* (101) surface of α-cristobalite SiO2 with 4.9 Q³ silanols/nm², band of the Si-O stretch of OH bonded to Hf and Si (one mode per cell) at the reacting site after the step O-HfCl3* + H → O-HfCl2* + HCl (earlier: HfCl4 binds at O-H and loses Cl as HCl), in-plane cell area of 1.6 nm²: rev-vdW-DF2 (remark: not checked against measurements; the product may have lower forms; less sure, as it couples to atoms that were held) out-of-plane IR intensity per cell 40 km/mol
* reaction step from Al(CH3)2* and RuCl2(CO)3* to Al(CH3)2Cl* and RuCl(CO)3* on the Ru(0001) facet: harmonic transition-state theory on rev-vdW-DF2 (remark: this method missed its lab check on barriers; a ligand is bound by another atom than usual; only an estimate, as no saddle converged) log10 k_b (s⁻¹ per site, unit coverages) at 300 °C 8.9